Crystal & Symmetry & System & Theory & Remark & Result \\
\hline
IrCl(CO)⁻ + CO⁺ ion-pair channel of gas-phase IrCl(CO)$_{2}$ under electron impact & - & - & ωB97M-V//ωB97X-D3(BJ) & not checked against measurements & reaction threshold energy from thermochemistry at 0 K 13.31 eV \\
polar orthorhombic (Pca21) Hf0.5Zr0.5O2 with Si on 6.25% of the cation sites & - & (001) film at -2% biaxial strain, one quasi-random Hf15Zr15Si2O64 cell, uniform polarization reversal with the polar and spacer layers swapping roles & HSE06 on r2SCAN+rVV10 geometries & not checked against measurements & barrier height for polarization switching 28.0 meV per formula unit \\
HCl-induced Ge–O bond rupture in the germanium model cluster GeH(GeH$_{3}$)$_{2}$–OH in aqueous media & - & 3 further explicit waters, etchant at 1 mol/L, its parts already together, associative path & LC-ωPBE-D3(BJ)/SMD//B3LYP-D4 & this method missed its lab check & G(reactant complex) − G(separated reactants) at 25 °C 5.7 kJ mol⁻¹; Gibbs free energy of the first transition state (Ge-Cl bond formation and 2 H transfers) relative to the separated reactants at 25 °C 18.9 kJ mol⁻¹; ΔG(separated reactants → intermediate adduct) at 25 °C -6.9 kJ mol⁻¹; relative free energy of the product complex (PC) at 25 °C, with the sum of the isolated reactants set to zero -7.9 kJ mol⁻¹ \\
H migration toward the Al-terminated (100) face of RuAl from below & - & 1.4 H atoms/nm², from its most stable site 2.15 to 4.3 Å deep to that up to 2.15 Å deep & rev-vdW-DF2 & not checked against measurements & overall ΔE‡ (no ZPE correction) 0.23 eV; zero-point energy correction to the barrier -0.06 eV; pre-exponential factor k$_{0}$ of the rate coefficient at 300 °C 1.1e+13 s⁻¹ \\
cleavage of free SiFCl$_{3}$⁺ into SiCl$_{3}$ and F with the charge retained on the F fragment & - & - & ωB97M-V//ωB97X-D3(BJ) & not checked against measurements & E$_{diss}$ at 0 K 12.44 eV \\
splitting of chemisorbed MoO$_{2}$I$_{2}$ into adsorbed MoOI$_{2}$ and an oxygen adatom on Si-terminated Mo$_{3}$Si(110) & - & - & rev-vdW-DF2 & this method puts whole depositions too far uphill & reaction energy with each species adsorbed separately 0.04 eV \\
hydroxylated (111) surface of MgO bearing 13.1 bridging OH groups per nm², following uptake of 2.2 HF molecules per nm² & - & reaction HF(g) → HF(surface, split or whole), 0.92 nm² cell & rev-vdW-DF2//r2SCAN+rVV10 & not checked against measurements; a rebuilt layer, which a real surface needn't reach & mean reaction energy between zero coverage and this coverage -1.46 eV; mean ΔE$_{rxn}$ from 1.1 nm⁻² up to this coverage -1.44 eV \\
pair of neutral C and Ag atoms in vacuum & - & lowest electronic state found & scalar-relativistic r2SCAN & - & HOMO level at 0.15 Å separation -6.00 eV; HOMO level at 0.2 Å separation -5.44 eV; HOMO level at 0.25 Å separation -5.50 eV; HOMO level at 0.3 Å separation -5.49 eV; HOMO level at 0.35 Å separation -5.15 eV; HOMO level at 0.4 Å separation -4.86 eV \\
α-Ti & P63/mmc & interstitial B, in the lowest form on its migration path & RPBE & the same calculation in PBEsol missed its lab check & algebraically smallest eigenvalue of P$_{ij}$, the elastic dipole tensor (positive if the crystal expands) 5.6 eV; intermediate eigenvalue of the elastic dipole tensor (positive for lattice expansion) 5.6 eV; largest principal value of the elastic dipole tensor (positive for lattice expansion) 8.9 eV \\
aqueous conversion of [TaF(OH)5]⁻ (octahedral, singlet) to [TaF(OH)5(H2O)]⁻ (pentagonal bipyramidal, singlet) & - & balanced by liquid water & ωB97M-V/SMD//B3LYP-D4 with 12 explicit outer waters and a learned potential's vibrations & not checked against measurements; unsure by about 10 kJ/mol & change in standard Gibbs free energy at 25 °C 27.0 kJ mol⁻¹ \\
carborundum & P6$_{3}$mc, No. 186 & C_Si substitutional defect at a (0001) double Shockley SF (DSSF) with (6,2) stacking, 4H polytype, Zhdanov numbers counted towards the Si face, charge 0 & HSE06 on r2SCAN geometries (VASP) & not checked against measurements & segregation energy at the site closest to the fault plane (relative to the bulk cubic site, negative if bound) 0.008 eV \\
β-Si$_{3}$N$_{4}$(0001) with NH$_{2}$ and NH coverages of 6.0 and 6.0 nm⁻² & - & band of the antisymmetric deformation of CH3 bonded to Si (4 modes per cell) at the reacting site after the step N-H* + SiMe3(NMe2) → N-SiMe2(NMe2)* + CH4, 1.5 nm² cell & r2SCAN+rVV10 & the product may have lower forms & share of the assigned vibration in the band 77 % \\